Calculated properties

We ran PET-MAD-S 1.6 (machine-learned potential) on IrMoO$_{5}$ (space group Amm2, orthorhombic) and found that its bulk modulus is 205 GPa.
When trirutile cobalt tantalate is calculated with DFT-HSE06, the largest spin moment on one atom is 2.728 μB.
We ran vdW-DF-cx on a neutral Ti vacancy (VTi) in 1T-titanium(IV) sulfide (space group P-3m1, trigonal) (+1.5% biaxial (0001) strain, 27-atom supercell, S-rich conditions) (remark: doubtful: it includes the strain energy of another functional's geometry) and found that its defect formation energy is 2.5 eV.
When a substitutional S impurity at the N site (SN) in rock salt hafnium mononitride (S doping level: 12.5%) is calculated with SCAN, the density of states within about 0.4 eV of the Fermi level is 0.238 states/eV per atom.